Q: What does HSE06 give for a defect pair of Mg incorporated on the Hf sublattice and S incorporated on the O sublattice in monoclinic HfO₂ (charge +1, spin 1/2, on the O site with 3 Hf at a mean 2.08 Å, about C1 symmetry, nucleus: Hf with 7 O at 2.02 to 2.25 Å and 1 S at 3.15 Å, 3.15 Å from the atom with the most spin) (remark: this charge is never the stable one)?
A: The net spin on the atom (in its Voronoi cell) is 0.003 electrons, the net p spin on the atom (in its PAW sphere) is 0.001 electrons and the net d spin on the atom (in its PAW sphere) is 0.002 electrons.

Task: estimate the r2SCAN on HSE06 geometries result for a defect pair of Cl incorporated on the C sublattice and N incorporated on the C sublattice in 4H-SiC (4H polytype, charge +1, spin 1/2, on the hexagonal site of C and the hexagonal site of C, about C1 symmetry, nucleus: C with 4 Si at 1.83 to 1.90 Å, 1.83 Å from the atom with the most spin).
Answer: net spin on the atom (in its Voronoi cell) 0.029 electrons

Q: What does DD-PBE0 on HSE06 geometries give for a defect pair of a Sn substitutional and Ni at an interstitial site in Si (charge +1, spin 1/2, about Cs symmetry, nucleus: Ni with 5 Si at 2.26 to 2.38 Å and 1 Sn at 2.52 Å, part of the defect and with the most spin) (remark: sensitive to the k-mesh)?
A: The net spin on the atom (in its Voronoi cell) is 0.167 electrons.

Q: What does r2SCAN on HSE06 geometries give for a defect pair of N incorporated on the O sublattice and Y incorporated on the Zr sublattice in ordered Hf₀.₅Zr₀.₅O₂ (space group Pc) (polar orthorhombic phase, Hf and Zr in alternate (001) planes, charge +1, spin 1/2, on the O site with 2 Hf and 1 Zr at a mean 2.11 Å, about C1 symmetry, nucleus: Hf with 6 O at 2.07 to 2.29 Å and 1 N at 2.23 Å, 2.23 Å from the atom with the most spin)?
A: The net spin on the atom (in its Voronoi cell) is 0.013 electrons.